When a Ga atom (bonded to 5 O; to 4 O without the defect; 2.45 Å from the defect) at an O vacancy holding two H (charge +2; as one H on metal and a hydroxyl; the missing O was bonded to 2 In and 1 Ga; nearest metals In at 2.1 Å, In at 2.4 Å, Ga at 2.4 Å, Ga at 3.2 Å and Zn at 3.5 Å) in amorphous 3:1:2 indium-gallium-zinc oxide is calculated with LAK on r2SCAN geometries (remark: such values missed their lab check; a learned potential made the glass), the ⁷¹Ga quadrupolar coupling constant C_Q is -18.5 MHz.
We ran r2SCAN meta-GGA on a Ga atom (bonded to 5 O at 1.86 to 2.06 Å) in non-crystalline InGaZnO₄ formed by cooling at 3 kelvin per picosecond (defect-free, melt-quenched sample 7) (remark: such values missed their lab check; a learned potential made the glass) and found that its ⁷¹Ga quadrupolar coupling constant C_Q is -10.5 MHz and its η (EFG) is 0.88.